Calculated properties

Crystal & Case & Method & Remark & Specific resistance added to the clean boundary's [fΩ m²] & Specific resistance [fΩ m²] & Mean electron reflection probability [%] & Landauer conductance per area [×10¹⁵ S/m²] \\
\hline
Mg substitutionals on Ti sites at the (131) TB in C54 TiSi2 & areal solute density 2.74 atoms/nm², lattice parameters ordered a < b < c & r2SCAN + Landauer transport & this method missed its lab check on pure metals' clean boundaries; may not be converged & 0.17 & 2.12 & 56.9 & 0.2690 \\